Calculated properties

[GFN1-xTB (tight binding)] B₃N₂P (#44), +1.6% uniaxial strain along [100], other dimensions held (remark: doubtful): directional harmonic mean hole mass ⟨1/m_h*⟩⁻¹ = 0.470 mₑ